Calculated properties

Ga8P4As3Sb (P3m1) was studied in MACE-MPA-0 (machine-learned potential), where its average volume per atom equals 23.0 Å³ per atom.
monoclinic Y4GaInN6 (C2/m, #12) was studied in r2SCAN, where its heat of formation equals -1.29 eV atom⁻¹.
Within r2SCAN, orthorhombic MnB4 (manganese tetraboride) (Immm, #71) (-1.2% biaxial strain in the (100) plane) is found to have a net spin moment of 0.13 μB per atom.
Within PBEsol, tetragonal TaMnPt6 (P4/mmm, #123) is found to have a net spin moment of 0.59 μB per atom.
Within rev-vdW-DF2, monoclinic MgGeO2 (Cm, #8) (remark: doubtful: it relaxed to a cell whose proportions differ from the given one's by over 8%) is found to have a directional harmonic mean hole mass ⟨1/m_h*⟩⁻¹ of 1.779 m₀.
MnPdSeS3 (Cm) (-0.8% uniaxial strain along [010]) was studied in SCAN+rVV10, where its max. atomic spin moment m_s equals 3.095 μ_B, its elastic strain energy equals 0.411 meV per atom and its uniaxial stress σ (positive in tension) equals -0.925 GPa.
Within PBEsol+DMFT, cubic CoPTe (P213, #198) is found to have a largest long-lived d-shell local moment in the paramagnetic state of 0.000 μ_B and a maximum short-time (τ = 0) d-shell moment of 1.329 μ_B.
triclinic RbSeO4 (P-1, #2) (on the lattice of KSeO4) was studied in HSE06, where its calculated smallest valence-to-conduction band gap at the same k-point equals 5.534 eV.